DFT results

r²SCAN gives a neutral K vacancy (site 2 of 2) in K2YBiS4 (P2/m) (32-atom cell) an avg. 1NN radial relaxation around the defect (+ outward, − inward) of 0.036 Å and a maximum atomic displacement in the host lattice of 0.123 Å.
HSE06 predicts that neutral antisite indium on the aluminum sublattice in InGaAl2N4 (I-42m, #121) (simulation box of 40 atoms) has an avg. 1NN radial relaxation around the defect (+ outward, − inward) of 0.208 Å and a maximum atomic displacement in the host lattice of 0.209 Å.
r²SCAN+rVV10 predicts that substitutional phosphorus on the selenium site in PdSiS2Se (C2/m, #12) (site fraction 1/6) has a total magnetic moment per cell of 1 μ_B and a largest local spin magnetic moment μ_spin of 0.321 μ_B.
GGA-PBEsol gives MgLa2Zn (Fm-3m) a bulk elastic modulus of 43 GPa.
GGA-PBEsol gives a neutral P-on-As antisite (site 2 of 4) in In6NPAs4 (C2) (36-atom cell, from the pure elements) a formation energy of -0.01 eV.
r²SCAN gives substitutional lanthanum on the strontium site (12-fold site) in Ba11Sr3 (C2/m, #12) (site fraction 1/6) an a of 22.16 Å, a lattice constant b of 18.65 Å, a lattice constant c of 4.383 Å, an average distance from the dopant site to its 12 nearest neighbors of 4.312 Å and a volume change per atom of -2.367 %.
PET-MAD-S 1.6 (machine-learned potential) predicts that GaAlAsSb(010) surface (Cm, #8) (film 5.3 angstroms in thickness) has a surface energy of 0.22 J m⁻².
GGA-PBEsol gives substitutional copper on the cadmium site in CdInAsS (R3m, #160) (site fraction 1/7) a substitution energy of 1.22 eV.
HISS gives Heusler TiCu2Al(110) surface (film 4.2 angstroms in thickness) a DOS near E_F (about ±0.2 eV) of 0.647 states/eV per atom.
HSE06 predicts that the (010) surface of Sr2Pt2InSn3 (Cm) (4.4 Å film) has a computed electronic band gap of 0.00 eV.
rVV10 predicts that a freestanding sheet of As2O3 (diarsenic trioxide) (P21, #4) (thickness of 2 layers) (remark: doubtful) has an ionization potential of 6.14 eV.
HSE06 predicts that Rb2HgGeSe4 (I-42m, #121) has an effective mass of electrons of 0.45 m_0.
PET-OMAD-S (machine-learned potential) predicts that substitutional boron on the carbon site (site 4 of 7) in Hf4Zr3C7 (Cm, #8) (site fraction 1/21) has a substitution energy of 1.33 eV.
HSE06+D3 predicts that Ca6S2OCl6 (P-31m, #162) has a hole effective mass (harmonic mean over directions) of 1.479 m_0 and a mixing energy relative to Ca2SCl2 and Ca2OCl2 in the P-3m1 structure of 33.78 meV/atom.
LDA gives Ba2AgLiTe2F2 (P-4m2, #115) a computed electronic band gap of 1.80 eV.
GGA-PBEsol gives Sr2CaO3 (P-3m1, #164) a computed electronic band gap of 3.23 eV.
r²SCAN gives NiAu4Zn3(110) surface (P4/mmm, #123) (film 4.4 angstroms in thickness) (remark: doubtful) a DOS near E_F (about ±0.2 eV) of 0.461 states/eV per atom.
HSE06 predicts that Fe3In2Si3 (P-1, #2) has a computed electronic band gap of 0.77 eV.
r²SCAN gives a neutral interstitial hydrogen atom in In4AlP2Sb3 (P1, #1) (simulation box of 30 atoms) a maximum atomic displacement in the host lattice of 0.477 Å.
LDA gives the (001) facet of LaVO4 (lanthanum vanadate) (I41/a, #88) (film 14.8 angstroms in thickness) an ionization potential of 7.11 eV.
r²SCAN+SOC gives substitutional magnesium on the palladium site (site 1 of 2) in TiAl3-type TaPd3 (site fraction 1/27) a substitution energy of 0.63 eV.
HSE06 gives neutral antisite germanium on the tin sublattice (site 1 of 2) in Sn2Ge6Se7Te (Pm, #6) (32-atom supercell, referenced to the pure elements) (remark: doubtful: it includes the strain energy of another functional's geometry) a formation energy of 0.40 eV.
r²SCAN gives a neutral Se vacancy in Rb3TaS2Se2 (Fmm2) (32-atom cell, from the pure elements) a formation energy of 4.24 eV.
r²SCAN gives substitutional gallium on the boron site in CuBSSe (I212121, #24) (site fraction 1/10) an a of 5.070 Å, a lattice constant b of 5.254 Å, a lattice constant c of 9.523 Å, an average distance from the dopant site to its 4 nearest neighbors of 2.309 Å and a volume change per atom of 2.894 %.
HSE06 gives InAlO3(11-20) surface (R3c, #161) (film 7.7 angstroms in thickness) a computed electronic band gap of 3.41 eV.
GGA-PBEsol predicts that Rh3NiB2 (C2/m, #12) has an atomic volume of 11.1 A^3/atom.
GGA-PBEsol predicts that Ti substituting for Ir in CuIrS2 (P21/m) (1 in 8) has a substitution energy of -1.98 eV.
PBEsol+DMFT gives substitutional zinc on the arsenic site in Sc2CoAs (Amm2, #38) (site fraction 1/6) a maximum PM-phase persistent d-shell moment of 0.204 μ_B and a largest instantaneous d-electron local moment of 1.438 μ_B.
HSE06 gives a neutral H interstitial in Cd2ZnSSe2 (P3m1) (36-atom cell, from the pure elements) (remark: doubtful: it includes the strain energy of another functional's geometry) a formation energy of 2.47 eV.
HSE12s gives substitutional manganese on the chromium site (site 2 of 2) in Cr4GeSe8 (R-3m, #166) (site fraction 1/8) a total magnetic moment per cell of 21.51 μ_B and a largest local spin magnetic moment μ_spin of 3.990 μ_B.
r²SCAN+rVV10 predicts that the (100) surface of Ni5Ga2Sb (I4/mmm) (5.6 Å film) has a DOS near E_F (about ±0.2 eV) of 0.695 states/eV per atom.
GGA-PBEsol predicts that the (100) surface of Y2ScIn2 (P4/mbm) (3.9 Å film) has a surface energy of 1.41 J m⁻².